{"compound": "K2ClBr", "space_group": "R-3m", "system": "(11-20) surface, 9.0 Å film", "method": "r2SCAN meta-GGA", "CBM depth below vacuum [eV]": 1.1}
{"compound": "Ge2Si", "space_group": "P3m1, trigonal", "system": "neutral O_{i} defect, in the silicon-rich limit, using a cell of 36 atoms", "method": "RPBE", "remark": "doubtful: it includes the strain energy of another functional's geometry", "defect formation energy [eV]": -1.8}
{"compound": "ordered Ga0.5Al0.5P0.5Sb0.5", "space_group": "P3m1, trigonal", "method": "DFT (PBE)", "E_f [eV/atom]": -0.2}
{"compound": "Sb2Te3", "system": "Br_{Te} defect (6-fold site) in a sheet, 16.7% Br doping", "method": "PBE+D3(BJ)", "calculated largest spacing between adjacent energy levels near the Fermi level [eV]": 0.254, "calculated HOMO-LUMO gap [eV]": 0.000}